RhSb3Se4S4 (space group C2/m) / LAK (remark: doubtful: it includes the strain energy of another functional's geometry) / energy relative to the composition-weighted average of RhSb$_3$S$_8$ and RhSb$_3$Se$_8$ in their R$\bar{3}$m forms 5.067 meV/atom
AgZn2GaS4 (space group I-42m), (100) surface, 8.2 Å film / DFT-HSE06 / surface energy σ 0.70 J m⁻²